CaLa2Ni4Ga2 (space group #12), sheared by +0.75% between the [001] and [010] axes by TASK => density of states within about 0.2 eV of the Fermi level 0.561 states/eV per atom
TaRuW2Mo2 (space group #139) by HSEsol => calculated band gap 0.00 eV
hexagonal SrNiO3 (space group P63/mmc), +2.4% biaxial strain in the (11-20) plane by DFT (r2SCAN) (remark: doubtful) => electron effective mass 1.45 m_e
Al4NP2As (space group #156), with the lattice vectors of Ga4NP2As by SCAN0 => calculated smallest direct gap 1.373 eV
Bi2Te3 (space group #12) by DFT (r2SCAN) => calculated band gap 0.87 eV [lab value: Bi2Te3 (rhombohedral): band gap 0.15 eV (approximate)]
FeCu3Ni3 (space group I4mm) by PET-OMat-S (machine-learned potential) => lowest optical phonon at the zone centre (negative if imaginary) 83.73 cm⁻¹
Pd3GeSe5 (space group R3) by DFT-PBEsol => formation energy -0.30 eV/atom
Mo2V2C3 (space group #160) by DFT-PBEsol => volume 10.3 Å³/atom